First-principles data

PW91 run on ordered Hf0.5Zr0.25Ti0.25N (P2/m) finished: D(E) averaged from about 0.4 eV below to about 0.4 eV above E_F = 0.375 states/eV per atom
r2SCAN+rVV10 run on Al4Ti8CN3 (P-3m1), substitutional Ga on the Al site (Ga_{Al}) (site 1 of 2), dopant: Ga, 8.33% finished: D(E) averaged from about 0.4 eV below to about 0.4 eV above E_F = 0.419 states/eV per atom